Computed values

r²SCAN+rVV10 run on interface between NiAl (110) and Ga-terminated Ti2GaC (0001) finished: work of separation = 2.79 J m⁻², work of adhesion (capped at twice the metal surface energy) = 2.79 J m⁻², contact angle = 67 degrees, metal–substrate distance = 2.10 angstrom